carbon-doped oxide (SiCOH) with two CH3 for every three Si (amorphous Si₂₇C₁₈O₄₅H₅₄ model), one HF molecule, at one cell's bottleneck, centred 2.43 Å from the nearest atom of the undisturbed glass, closest contact H to H 2.20 Å by transition-state theory on r2SCAN+rVV10 (remark: not checked against measurements; the glass is a bond-switching model; a lower path may be missing; uncertain by an order of magnitude or more; a real film may be far more permeable) → log10 of the permeability in mol/(m s Pa) (that cell's, dilute gas, 200 °C) -10.9, log10 of the permeability in mol/(m s Pa) (that cell's, dilute gas, 400 °C) -11.3
tetragonal Rh₅Mg₂GeB₂ (space group P4/mbm, no. 127), r2SCAN structure by PBEsol → product ρλ of resistivity and mean free path (constant mean free path, along a) 35.6 ×10⁻¹⁶ Ω m², product ρλ of resistivity and mean free path (constant mean free path, along c) 22.6 ×10⁻¹⁶ Ω m², product ρλ of resistivity and mean free path (constant mean free path, from the conductivity's mean over directions) 29.9 ×10⁻¹⁶ Ω m²
isolated neutral Rb–Sn diatomic system, lowest electronic state found by scalar-relativistic r2SCAN → energy of the next electron configuration found above the lowest (2.4 Å apart) 0.29 eV, energy of the next electron configuration found above the lowest (2.6 Å apart) 0.73 eV
zinc-blende ZnS (space group F-43m), Ge on Zn's site, in its lowest form at each charge by HSE06 (remark: not checked against measurements) → transition level above valence band (+2/+1) 1.65 eV, pressure coefficient of the transition level's height above the valence band (+2/+1) -1 meV/GPa, pressure coefficient of the transition level's depth below the conduction band (+2/+1) 64 meV/GPa
gas-phase dissociation SnMe(OMe)2 → SnMe(OMe) + OCH3 by B2GP-PLYP-D3(BJ)//ωB97X-D3(BJ) (remark: not checked against measurements) → bond dissociation energy at 0 K 1.79 eV
the reaction Al(C2H5)F* → Al(C2H5)* + F* on Al-terminated Al3Ta(110) by optB88-vdW//rev-vdW-DF2 (remark: the same calculation in rev-vdW-DF2 missed its lab check; the top lies below the separated reactants or products) → activation barrier from the adsorbed reactant 0.58 eV
Ga–Sb bond scission in GaCl₂(H₂O)-SbH₂, a molecular model of GaSb, via acidic hydrolysis with H₃O⁺ in water, 3 further explicit waters, etchant at 1 mol/L, hydrolysis by r2SCAN-D4/SMD//B3LYP-D4 (remark: this method missed its lab check; includes the metal's uptake of water; the metal may hold too few waters) → Gibbs energy of the reactant complex relative to the separated reactants (25 °C) 19.5 kJ/mol, Gibbs energy of the first transition state relative to the separated reactants (2 H transfers, 25 °C) 78.1 kJ/mol, Gibbs energy of the intermediate relative to the separated reactants (with the bond whole and no new group other than water on the metal, 25 °C) 56.6 kJ/mol, Gibbs energy of the second transition state relative to the separated reactants (Ga-Sb breaks, 25 °C) 74.5 kJ/mol, Gibbs energy of the product complex relative to the separated reactants (25 °C) 27.7 kJ/mol
anatase TiO₂ co-doped with 1 Sr and 2 Ta on Ti sites per 16 formula units, lowest arrangement found, stress-free, space group C2, the ideal anatase cell's axes a ≤ b by PBEsol (remark: not checked against measurements) → lattice constant a 3.790 Å, lattice constant b 3.790 Å, lattice constant c 10.121 Å, volume per formula unit 36.34 Å³, largest deviation of a cell angle from 90° 0.2 degrees
gaseous dmap, name: 1-dimethylamino-2-propoxyl radical by binary-encounter-Bethe (BEB) theory on Hartree-Fock orbitals with an ωB97M-V threshold (remark: not checked against measurements) → total electron-impact ionization cross section at 70 eV 16.0 Å², total electron-impact ionization cross section at 100 eV 15.9 Å², total electron-impact ionization cross section at 200 eV 12.9 Å², total electron-impact ionization cross section at 500 eV 7.70 Å², total electron-impact ionization cross section at 1000 eV 4.70 Å²
surface reaction ScI₂(ads) + H(ads) → ScI(ads) + HI(ads) on Al/Sc-terminated Al₃Sc(111) by rev-vdW-DF2 (remark: this method puts whole depositions too far uphill) → reaction energy (each species adsorbed separately) 2.61 eV
reaction SiH4* + Cl* → SiH3* + HCl* on Si-terminated ZrSi2(021) (axes c < a < b) by rev-vdW-DF2 (remark: this method missed its lab check; probably too high; only an estimate, as no saddle converged) → activation barrier from the separately adsorbed reactants 1.43 eV
the gas-phase dissociation Ru(Me-amd)(CO)⁻ → Ru(CO) + Me-amd⁻, Me-amd: N,N'-dimethylacetamidinato by ωB97M-V//ωB97X-D3(BJ) (remark: not checked against measurements) → dissociation energy at 0 K 2.64 eV
gas-phase dissociation ScHEt2⁺ → ScEt2⁺ (rearranged) + H by ωB97M-V//ωB97X-D3(BJ) (remark: not checked against measurements) → dissociation energy at 0 K 0.95 eV
rhombohedral CaSi₂ (calcium silicide) (space group R-3m, no. 166), off-center substitutional Ca at the Si site, the 6c Si site whose nearest neighbor is Si at 2.38 Å by r2SCAN + dilute-defect thermodynamics (remark: not checked against measurements; a host atom left its site as it relaxed) → effective formation energy at low temperature (stoichiometric crystal) 4.14 eV
isolated neutral Li–Ti diatomic system, lowest electronic state found, classical scattering by the repulsive part of the potential, Ti striking Li at rest, by laboratory energy by scalar-relativistic r2SCAN (remark: not checked against measurements) → nuclear stopping cross section (at 790 eV) 281 eV Å², nuclear stopping cross section (at 2369 eV) 394 eV Å², nuclear stopping cross section (at 7897 eV) 513 eV Å², nuclear stopping cross section (at 23692 eV) 540 eV Å²
the aqueous equilibrium [CoCl4(H2O)2]⁻ ⇌ [CoCl4(OH)]²⁻ + H2O + H⁺ by ωB97M-V/SMD//B3LYP-D4 with 12 explicit outer waters (remark: this method missed its lab check; the method's mean absolute error on like measurements is 1.6 log units; a closed shell was kept, though an open one is lower) → pKa at 25 °C 10.1, standard Gibbs energy of reaction at 25 °C 57.7 kJ/mol
InGaZnO₄ (amorphous, low density, 5.24 g/cm³), O atom (bonded to 2 In and 1 Ga; to 1 In, 1 Ga and 1 Zn without the defect; 3.19 Å from the defect) at an O vacancy (charge +2; the missing O was bonded to 2 In and 2 Zn; nearest metals In at 2.0 Å, Zn at 2.2 Å, Zn at 2.3 Å, Ga at 3.4 Å and Ga at 3.8 Å) by LAK on r2SCAN geometries (remark: such values missed their lab check; a learned potential made the glass; includes a lasting rearrangement of the glass) → quadrupole coupling C_Q of ¹⁷O 4.00 MHz
α-cristobalite SiO₂(101) with 4.9 Q3 silanols (single Si-OH) per nm², reaction Y-O-H* + HfCl4 → Y-O-HfCl3* + HCl (next cycle's ligand exchange; following O-H* + YCp3 → O-Y(C5H5)2* + CpH and then O-Y(C5H5)2* + H2O → O-Y(C5H5)(OH)* + CpH and then O-Y(C5H5)(OH)* + H2O → O-Y(OH)2* + CpH; the grafted Y is bonded to three O and one OH of the surface), 1.63 nm² cell by HSE06-D3(BJ)//r2SCAN+rVV10 (remark: r2SCAN+rVV10 missed its lab check on barriers; a surface group had already gained or lost an atom, unlike in the equation; no saddle was found; the starting fragment isn't quite the equation's) → activation barrier (from the adsorbed state) 1.95 eV
Al(N(CH3)2)2 adsorbed on Al/Co-terminated CoAl(110) by RPBE//rev-vdW-DF2 (remark: the same calculation in rev-vdW-DF2 missed its lab check) → formation energy (against Al(s), CH4(g), NH3(g) and H2(g)) 3.34 eV
a-HfO₂ on a-InGa₃Zn₂O₈, O vacancy with added N (charge +1; 6.7 Å into the amorphous InGa3Zn2O8 from the interface; nearest its centre are N at 0.0 Å, O at 1.5 Å and Ga at 2.0 Å) in a stack by PBEsol on HSE06 geometries (remark: atoms' shifts narrowly missed their lab check; one small model of the interface; includes a wider rearrangement of the stack) → initial-state O 1s binding-energy shift caused by the defect (one atom 3.4 Å from the defect's centre, the 3rd highest in value of 3 sorts there) 0.03 eV, initial-state O 1s binding-energy shift caused by the defect (one atom 3.4 Å from the defect's centre, the 2nd highest in value of 3 sorts there) 0.14 eV, initial-state O 1s binding-energy shift caused by the defect (one atom 3.4 Å from the defect's centre, the highest in value of 3 sorts there) 0.28 eV
tBuNH2 adsorbed on Ru(0001), with a quarter layer of O in hcp hollows (2×2), coverage 0.99 per nm², intact by rev-vdW-DF2 (remark: not checked against measurements) → adsorption energy (negative if bound) -1.57 eV
adsorbate-free W (110) facet, Cl atom (bonded to 3 W of the surface; one of 2 alike) of reacted MoOCl4 (split into Cl2Mo (on W), O (on W) and 2 × Cl (on W)), coverage 0.88 per nm² by RPBE ΔSCF on r2SCAN+rVV10 geometries (remark: its lab check passed, but had no case like this; other products may be lower) → core-level Cl 2p3/2 binding energy (from the Fermi level, calibrated to one measured line) 199.50 eV
the gas-phase reaction WO2F2 → WOF2 + O by a collision-limit estimate on CCSD(T)//PBE0-D3(BJ) with Lindemann falloff (remark: not checked against measurements; the products need a change of spin) → log10 of an upper bound on the rate constant in s⁻¹ (300 °C, in 100 Pa of N2) -44.4
bixbyite In2O3 (space group Ia-3), B on In's site, C2-symmetric In site, neutral, B relaxed off the site, like an interstitial beside a vacancy by PBEsol → distance from B to O (the nearest O among the neighbors of B and of its starting site) 1.40 Å, stretching force constant between B and O (the nearest O among the neighbors of B and of its starting site) 18.7 eV/Å², distance from B to O (the 2nd to 3rd nearest O among the neighbors of B and of its starting site) 1.42 Å, stretching force constant between B and O (the 2nd to 3rd nearest O among the neighbors of B and of its starting site) 16.4 eV/Å², distance from B to O (the 4th nearest O among the neighbors of B and of its starting site) 3.07 Å, stretching force constant between B and O (the 4th nearest O among the neighbors of B and of its starting site) -0.7 eV/Å²
reaction HfI₄(g) → HfI₃(g) + I(g) by PBE0-D3(BJ)//ωB97X-D3(BJ) (remark: not checked against measurements) → bond dissociation energy at 0 K 3.73 eV
bare TiN(100), reaction aniline → NHPh* + H* (by N-H scission, with the H going to the surface's N), 1.16 nm² cell by RPBE//r2SCAN+rVV10 (remark: r2SCAN+rVV10 missed its lab check on barriers) → activation barrier (from the adsorbed state) 1.02 eV, transition-state energy (relative to the separated reactants) 1.20 eV
amorphous In-Ga-Zn oxide (In:Ga:Zn = 2:1:1), O atom (bonded to 2 In and 2 Zn; to 2 In and 1 Zn without the defect; 3.42 Å from the defect) at interstitial H (charge +1; as a hydroxyl; nearest metals Zn at 2.3 Å, Ga at 2.4 Å, Zn at 2.9 Å, Zn at 3.0 Å and In at 3.0 Å) by HSE06 on r2SCAN geometries (remark: such values missed their lab check; a learned potential made the glass; the structure isn't a minimum in HSE06) → quadrupole coupling C_Q of ¹⁷O -1.61 MHz
BaSnO₃ perovskite, (111) film at -2% biaxial strain, space group R-3m by r2SCAN+rVV10 (remark: not checked against measurements) → effective coordination number of Sn 6, largest displacement of Sn from its ideal site 0.00 Å, largest displacement of O from its ideal site 0.00 Å
ethylenediamine-assisted Si–O hydrolysis step in the aqueous etching of SiO₂ (modeled by the Si(OSiH₃)₂(OH)-OSiH₃ cluster), 3 further explicit waters, etchant at 1 mol/L, an alternative to the lowest path found, associative path by LC-ωPBE-D3(BJ)/SMD//B3LYP-D4 (remark: this method missed its lab check) → Gibbs energy barrier at 25 °C (largest rise from the reactants or any minimum reached first) 52.4 kJ/mol
amorphous oxide with a metal composition of In:Ga:Zn = 5:1:6, In atom (neighbours O at 2.08, 2.10, 2.18 and 2.35 Å; H at 1.78 Å; nearest metal Zn at 3.07 Å; 1.78 Å from the defect) at an O vacancy holding one H (charge 0; as H on metal; the missing O was bonded to 2 In and 2 Zn; nearest metals In at 2.0 Å, Zn at 2.0 Å, In at 2.2 Å, Zn at 2.7 Å and Ga at 3.6 Å) by HSE06 on r2SCAN geometries (remark: not checked against measurements; a learned potential made the glass; this method's Ga and In couplings were 30 to 70% too small in two measured radicals; the isotropic part lacks core polarization; this form is never the stable one in HSE06) → isotropic ¹¹⁵In hyperfine coupling -104 MHz, principal ¹¹⁵In hyperfine value (smallest in size) -84.0 MHz, principal ¹¹⁵In hyperfine value (middle in size) -111 MHz, principal ¹¹⁵In hyperfine value (largest in size) -116 MHz
3-atom Cu nucleus on an Ag(111) substrate, lowest heaped or upright form by r2SCAN+rVV10 → shortest Cu-Cu distance within the cluster 2.30 Å, shortest distance to a surface Ag atom 2.55 Å, net Bader charge on the cluster 0.10 e, net Hirshfeld spin moment on the cluster 0.0 μB, adhesion energy against the free cluster frozen in this shape (positive if bound) 4.34 eV
SiBr₄ on a Si(100)-(2×1) slab whose dimers each hold one OH and one H, with all OH on the same side of the row, coverage 0.85 per nm², intact by r2SCAN+rVV10 (remark: not checked against measurements) → adsorption energy (negative if bound) -0.46 eV